Simulation summary

When non-crystalline Si-Al-O-N (cation ratio Si:Al = 51:49, N/(N+O) = 0.29) is calculated with r²SCAN+rVV10 (remark: a learned potential made the glass), the density is 2.868 g/cm³, the Young's modulus is 143.996 GPa, the mean coordination of the cations is 4.190, the mean bond length is 1.755 Å and the formation energy is -2.457 eV/atom. When non-crystalline As–Se–S (33 at.% As, 28 at.% Se and 39 at.% S) is calculated with r²SCAN+rVV10 (remark: a learned potential made the glass), the density is 3.519 g/cm³, the Young's modulus is 13.095 GPa, the mean coordination is 2.333, the mean bond length is 2.318 Å and the formation energy is -0.029 eV/atom. When non-crystalline Si-Ca-O-N (cation ratio Si:Ca = 59:41, N/(N+O) = 0.37) is calculated with r²SCAN+rVV10 (remark: a learned potential made the glass), the density is 2.910 g/cm³, the Young's modulus is 97.613 GPa, the mean coordination of the cations is 4.891, the mean bond length is 2.074 Å and the formation energy is -2.472 eV/atom. When non-crystalline HfAlLaSiOx (Hf:Al:La:Si = 67:23:5:5) is calculated with r²SCAN+rVV10 (remark: a learned potential made the glass), the density is 7.645 g/cm³, the Young's modulus is 135.656 GPa, the mean coordination of the cations is 5.844, the mean bond length is 2.058 Å and the formation energy is -3.582 eV/atom. When non-crystalline Si-Ta-O-N (cation ratio Si:Ta = 71:29, N/(N+O) = 0.23) is calculated with a learned potential, the density is 4.015 g/cm³, the number density is 69.076 atoms/nm³ and the mean coordination of the cations is 4.305. We ran r²SCAN+rVV10 on non-crystalline LaHfSiZrOx (La:Hf:Si:Zr = 39:25:24:12) (remark: a learned potential made the glass) and found that its density is 6.080 g/cm³, its Young's modulus is 92.728 GPa, its mean coordination of the cations is 6.005, its mean bond length is 2.211 Å and its formation energy is -3.584 eV/atom. When amorphous Hf51Zr40Sr9 oxide is calculated with r²SCAN+rVV10 (remark: a learned potential made the glass), the density is 7.30 g/cm³. We ran r²SCAN+rVV10 on amorphous Ge28S56Se16 (remark: a learned potential made the glass) and found that its density is 2.882 g/cm³, its Young's modulus is 12.090 GPa, its mean coordination is 2.557, its mean bond length is 2.251 Å and its formation energy is -0.219 eV/atom. We ran r²SCAN+rVV10 on amorphous Ti51W22Si15Nb12 oxide (remark: a learned potential made the glass) and found that its density is 4.46 g/cm³. We ran a learned potential on amorphous Sb22Ge10Se68 and found that its density is 4.743 g/cm³ and its number density is 32.552 atoms/nm³. When a-Fe–Ta–Si–P (56 at.% Fe, 10 at.% Ta, 16 at.% Si and 18 at.% P) is calculated with r²SCAN (remark: a learned potential made the glass), the density is 7.94 g/cm³. When non-crystalline tantalum titanium gallium oxide (Ti/(Ta+Ti+Ga) = 0.08, Ga/(Ta+Ti+Ga) = 0.06) is calculated with r²SCAN+rVV10 (remark: a learned potential made the glass), the density is 6.882 g/cm³, the Young's modulus is 79.183 GPa, the mean coordination of the cations is 5.410, the mean bond length is 1.940 Å and the formation energy is -2.979 eV/atom. When amorphous Ti29Te71 oxide is calculated with r²SCAN+rVV10 (remark: a learned potential made the glass), the density is 5.119 g/cm³, the Young's modulus is 56.297 GPa, the mean coordination of the cations is 4.419, the mean bond length is 1.944 Å and the formation energy is -1.736 eV/atom. We ran r²SCAN+rVV10 on non-crystalline LaZrHfOx (La:Zr:Hf = 42:39:19) (remark: a learned potential made the glass) and found that its density is 6.463 g/cm³, its Young's modulus is 107.231 GPa, its mean coordination of the cations is 6.526, its mean bond length is 2.278 Å and its formation energy is -3.715 eV/atom. When non-crystalline aluminum magnesium oxide (Mg/(Al+Mg) = 0.14) is calculated with r²SCAN+rVV10 (remark: a learned potential made the glass), the density is 3.137 g/cm³, the Young's modulus is 151.045 GPa, the mean coordination of the cations is 4.546, the mean bond length is 1.835 Å and the formation energy is -3.195 eV/atom. When non-crystalline HfTaTeOx (Hf:Ta:Te = 40:23:37) is calculated with r²SCAN+rVV10 (remark: a learned potential made the glass), the density is 7.294 g/cm³, the Young's modulus is 88.935 GPa, the mean coordination of the cations is 5.316, the mean bond length is 2.030 Å and the formation energy is -2.607 eV/atom. We ran r²SCAN+rVV10 on non-crystalline ZrHfTaOx (Zr:Hf:Ta = 51:26:23) (remark: a learned potential made the glass) and found that its density is 7.239 g/cm³, its Young's modulus is 131.243 GPa, its mean coordination of the cations is 6.422, its mean bond length is 2.097 Å and its formation energy is -3.521 eV/atom. We ran r²SCAN+rVV10 on amorphous Ga30Ge14As6Te50 (remark: a learned potential made the glass) and found that its density is 5.32 g/cm³. When non-crystalline As–Sb–Te (5 at.% As, 31 at.% Sb and 64 at.% Te) is calculated with r²SCAN+rVV10 (remark: a learned potential made the glass), the density is 5.890 g/cm³, the Young's modulus is 21.925 GPa, the mean coordination is 2.687, the mean bond length is 2.887 Å and the formation energy is 0.027 eV/atom. We ran r²SCAN+rVV10 on non-crystalline AlTaTiOx (Al:Ta:Ti = 66:25:9) (remark: a learned potential made the glass) and found that its density is 4.883 g/cm³, its Young's modulus is 140.600 GPa, its mean coordination of the cations is 5.028, its mean bond length is 1.875 Å and its formation energy is -3.159 eV/atom. When non-crystalline Zn-In-O (cation ratio Zn:In = 61:39) is calculated with r²SCAN+rVV10 (remark: a learned potential made the glass), the density is 6.273 g/cm³, the Young's modulus is 100.833 GPa, the mean coordination of the cations is 4.768, the mean bond length is 2.070 Å and the formation energy is -1.635 eV/atom. When non-crystalline Ge–Se (46 at.% Ge and 54 at.% Se) is calculated with r²SCAN+rVV10 (remark: a learned potential made the glass), the density is 4.666 g/cm³, the Young's modulus is 26.624 GPa, the mean coordination is 2.887, the mean bond length is 2.462 Å and the formation energy is -0.146 eV/atom. When a-Ni–Si–B (74 at.% Ni, 6 at.% Si and 20 at.% B) is calculated with r²SCAN (remark: a learned potential made the glass), the density is 8.123 g/cm³, the mean coordination is 11.783, the mean bond length is 2.374 Å and the formation energy is -0.176 eV/atom. When amorphous Ge87Si13 oxide is calculated with r²SCAN+rVV10 (remark: a learned potential made the glass), the density is 3.403 g/cm³, the Young's modulus is 43.779 GPa, the mean coordination of the cations is 4.005, the mean bond length is 1.735 Å and the formation energy is -1.873 eV/atom.